HfZr2TiO8 (Pm); PBE+U; hole conductivity effective mass (directional harmonic mean): 2.829 m_0
Ga2Al2SiO8 (C2/m), +0.8% biaxial strain parallel to (001); DFT-PBE (remark: doubtful); hole conductivity effective mass (directional harmonic mean): 3.572 m_0